Computed values

## CoPdNi6 (space group Cmmm), Au substituting for Ni (site 3 of 3), 1 in 24
DFT-PBEsol results
density of states within about 0.4 eV of the Fermi level: 1.387 states/eV per atom
spin polarisation near the Fermi level: -65.97 %
net spin moment of the cell: 22.95 μB
largest spin moment on one atom: 1.847 μB

## tetragonal Y2Pt2Bi (space group P4/mbm)
DFT-PBEsol results
remark: doubtful
density of states within about 0.4 eV of the Fermi level: 0.416 states/eV per atom

## tetragonal CrB(100), film thickness 5.8 Å
DFT (r2SCAN) results
remark: doubtful
net magnetic moment: 0.48 μB/atom

## monoclinic Ru3CuAl6 (space group C2), manganese incorporated on the copper sublattice, sublattice concentration 1/4
DFT (r2SCAN) results
substitution energy: -0.03 eV

## monoclinic BaPt2Sb2(110) (space group C2/m), film thickness 4.8 Å
DFT (r2SCAN) results
work function: 3.18 eV

## rhombohedral ordered InP0.75As0.25(11-20) (space group R3m), film thickness 10.5 Å
r2SCAN+D4 results
electron affinity: 3.99 eV

## monoclinic Hf5Sn3B4N4 (space group Cm)
DFT-PBEsol results
volume: 14.1 Å³/atom

## Hf2SnSe5Te (space group Cm), neutral Se vacancy (site 4 of 5), 27-atom cell, from the pure elements
r2SCAN+rVV10 results
remark: doubtful: it includes the strain energy of another functional's geometry
formation energy: 1.85 eV

## trigonal ZrI3 (space group P-31m), neutral vacant iodine site, 24 atoms/cell
HSE06+D3(BJ) results
calculated widest gap near the Fermi level: 0.707 eV

## monoclinic In5Al2P4Sb3 (space group Cm), neutral interstitial aluminum, 42 atoms/cell
DFT-PBEsol results
calculated gap between filled and empty levels: 0.000 eV

## MgTaRh2 (space group I4/mmm), (100) surface, 6.3 Å film
rev-vdW-DF2 results
remark: doubtful: it includes the strain energy of another functional's geometry
surface energy: 2.13 J/m2

## hexagonal Hf4AlC2Se(11-20) (space group P-6m2), film thickness 8.3 Å
MACE-MPA-0 (machine-learned potential) results
surface energy: 1.87 J/m2

## monoclinic Cs2CaCd2O4 (space group C2/m), neutral interstitial cadmium, 27 atoms/cell
DFT (r2SCAN) results
calculated widest gap near the Fermi level: 1.652 eV
calculated gap between filled and empty levels: 1.652 eV

## monoclinic ThZr2O6 (space group C2/m)
DFT-PBEsol results
shear modulus (Hill average): 56.33 GPa
Young's modulus (Hill average): 149.1 GPa
highest zone-centre vibration of the computed cell: 710.9 cm⁻¹
Poisson's ratio (Hill average): 0.323
longitudinal speed of sound in a polycrystal: 5.753 km/s
transverse speed of sound in a polycrystal: 2.939 km/s

## Zn2STe (space group R3m), neutral S vacancy (site 2 of 2), 32-atom cell
hybrid DFT (HSE06) results
calculated widest gap near the Fermi level: 1.334 eV
calculated gap between filled and empty levels: 1.334 eV
experiment: undoped ZnS0.5Te0.5 (alloy): band gap = 2.36 eV

## orthorhombic Zn2CdTe3(100) (space group Cmc21), film thickness 19.7 Å
optB86b-vdW results
remark: doubtful: it includes the strain energy of another functional's geometry
surface energy: 0.36 J/m2